When SiGe3P4Br4 (No. 5) is calculated with PBE (remark: doubtful: it includes the strain energy of another functional's geometry), the enthalpy of mixing ΔH_mix from the Ima2 end members SiPBr and GePBr is -12.84 meV atom⁻¹.